| crystal | case | theory | remark | thermochemical threshold at 0 K [eV] |
|---|---|---|---|---|
| gas-phase electron-impact dissociative ionization e + MgF(OH) → MgF⁺ + OH + 2e | - | CCSD(T)//ωB97X-D3(BJ) | not checked against measurements | 12.50 |
| gas-phase ion-pair formation e⁻ + ZnEt(vinyl) → ZnEt⁺ + C2H3⁻ + e⁻ | - | ωB97M-V//ωB97X-D3(BJ) | not checked against measurements | 9.69 |
| the gas-phase dissociative electron attachment e⁻ + Rh(hfac) → Rh⁻ + hfac | hfac: hexafluoroacetylacetonato | ωB97M-V//ωB97X-D3(BJ) | not checked against measurements; a ground state's spin is unsure; an atom's spin-orbit lowering may be too small | 2.85 |
| gas-phase electron-impact dissociative ionization Rh(NH3) + e⁻ → Rh⁺ + NH3 + 2e⁻ | - | CCSD(T)//ωB97X-D3(BJ) | not checked against measurements; spin-contaminated; an atom's spin-orbit lowering may be too small | 8.27 |
| gas-phase dissociative ionization e⁻ + GeCl2(thf) → GeCl2 + THF⁺ + 2 e⁻ | thf: tetrahydrofuran | ωB97M-V//ωB97X-D3(BJ) | not checked against measurements | 10.04 |
| gas-phase ion-pair formation e⁻ + SiH2(SMe2) → SiH2⁻ + Me2S⁺ + e⁻ | - | CCSD(T)//ωB97X-D3(BJ) | not checked against measurements | 8.66 |
| dissociative electron attachment to gas-phase NOI yielding I⁻ and NO | - | B2GP-PLYP-D3(BJ)//ωB97X-D3(BJ) | not checked against measurements | -2.36 |
| process TaI(g) + e⁻ → Ta(g) + I⁺(g) + 2e⁻ | - | ωB97M-V//ωB97X-D3(BJ) | not checked against measurements; includes a large, rough spin-orbit shift; a ground state's spin is unsure; an atom's spin-orbit lowering may be too small | 12.50 |
| gas-phase electron-impact dissociative ionization V(NH2) + e⁻ → V⁺ + NH2 + 2e⁻ | - | CCSD(T)//ωB97X-D3(BJ) | not checked against measurements | 10.22 |
| gas-phase dissociative electron attachment e⁻ + ZnCl(NMe2) → ZnCl⁻ + NMe2 | - | PBE0-D3(BJ)//ωB97X-D3(BJ) | not checked against measurements | 0.61 |
| the gas-phase dissociative electron attachment e⁻ + MoH2F2 → MoHF2 + H⁻ | - | B2GP-PLYP-D3(BJ)//ωB97X-D3(BJ) | not checked against measurements; a ground state's spin is unsure | 2.01 |
| gas-phase dissociative ionization e⁻ + Si(NMe2)(OMe)2 → Si(NMe2)(OMe)⁺ + OCH3 + 2 e⁻ | - | CCSD(T)//ωB97X-D3(BJ) | not checked against measurements | 10.86 |
| gas-phase dissociative ionization e⁻ + GaCl2(OSiMe3) → GaCl2⁺ + OSiMe3 + 2 e⁻ | - | PBE0-D3(BJ)//ωB97X-D3(BJ) | not checked against measurements | 12.43 |
| gas-phase ion-pair formation e⁻ + InMeF(dmp) → InMe(dmp)⁺ + F⁻ + e⁻ | dmp: 3-dimethylaminopropyl | B2GP-PLYP-D3(BJ)//ωB97X-D3(BJ) | not checked against measurements | 6.94 |
| the gas-phase ion-pair formation e⁻ + WCl3(OH) → WCl3⁺ + OH⁻ + e⁻ | - | B2GP-PLYP-D3(BJ)//ωB97X-D3(BJ) | not checked against measurements; a ground state's spin is unsure | 10.63 |
| gas-phase electron-impact dissociative ionization e + SnH3(CF3) → SnH2(CF3)⁺ + H + 2e | - | ωB97M-V//ωB97X-D3(BJ) | not checked against measurements | 11.22 |
| F-loss channel forming IF2⁻ in DEA to gaseous IF3 | - | B2GP-PLYP-D3(BJ)//ωB97X-D3(BJ) | not checked against measurements | -1.13 |
| the gas-phase ion-pair formation e⁻ + SnCl2I2 → SnClI2⁺ + Cl⁻ + e⁻ | - | PBE0-D3(BJ)//ωB97X-D3(BJ) | not checked against measurements | 7.83 |
| gas-phase electron-impact dissociative ionization e + TiClBr2 → TiClBr⁺ + Br + 2e | - | ωB97M-V//ωB97X-D3(BJ) | not checked against measurements | 11.71 |
| I-loss channel forming TiOI⁻ in DEA to gaseous TiOI2 | - | ωB97M-V//ωB97X-D3(BJ) | not checked against measurements; unsure, as CCSD(T) disagrees | 1.19 |
| gas-phase ion-pair formation e⁻ + Ir(MeCp)(C2H4) → Ir(MeCp)⁻ + C2H4⁺ + e⁻ | - | ωB97M-V//ωB97X-D3(BJ) | not checked against measurements | 12.13 |
| electron-impact ion-pair formation from gas-phase HfCl4(C2H4) producing HfCl4⁻ and C2H4⁺ | - | r2SCAN-D4//ωB97X-D3(BJ) | not checked against measurements | 9.22 |
| electron-induced breakup of a free Ni(NH3) molecule into atomic nickel, the NH3⁺ cation and 2 outgoing electrons | - | PBE0-D3(BJ)//ωB97X-D3(BJ) | not checked against measurements; a ground state's spin is unsure | 10.70 |
| dissociative electron ionisation of an isolated CH2=NH molecule into HCNH⁺, atomic hydrogen and 2 outgoing electrons | parent molecule: methanimine | B2GP-PLYP-D3(BJ)//ωB97X-D3(BJ) | this method's mean absolute error is over its lab check's limit | 10.98 |
| ScBr(NH2) + Br⁺ + 2e⁻ channel in the electron ionization of gas-phase ScBr2(NH2) | - | CCSD(T)//ωB97X-D3(BJ) | not checked against measurements | 16.43 |
| reaction Ru(CO)4(PF3)(g) + e⁻ → Ru(CO)4⁺(g) + PF3⁻(g) + e⁻ | - | B2GP-PLYP-D3(BJ)//ωB97X-D3(BJ) | not checked against measurements | 9.71 |
| gas-phase dissociative electron attachment e⁻ + C3H8 → nPr⁻ + H | parent molecule: propane | ωB97M-V//ωB97X-D3(BJ) | not checked against measurements | 4.36 |
| gas-phase electron-impact dissociative ionization e + HfF3Cl → HfF3⁺ + Cl + 2e | - | PBE0-D3(BJ)//ωB97X-D3(BJ) | not checked against measurements | 13.28 |
| electron-impact ion-pair formation from gas-phase Co(CO)2(NO)(N2) producing Co(CO)2(NO)⁻ and N2⁺ | - | r2SCAN-D4//ωB97X-D3(BJ) | not checked against measurements | 14.34 |
| gas-phase dissociative electron attachment e⁻ + Rh(MeCp)(CO) → Rh(CO) + MeCp⁻ | - | PBE0-D3(BJ)//ωB97X-D3(BJ) | not checked against measurements; a ground state's spin is unsure | 1.35 |
| polar dissociation of an isolated NCl3 molecule to NCl2⁺ and Cl⁻ by electron impact | - | CCSD(T)//ωB97X-D3(BJ) | not checked against measurements | 7.93 |
| H-loss channel forming Sn(OH)2⁻ in DEA to gaseous SnH(OH)2 | - | B2GP-PLYP-D3(BJ)//ωB97X-D3(BJ) | not checked against measurements | 0.29 |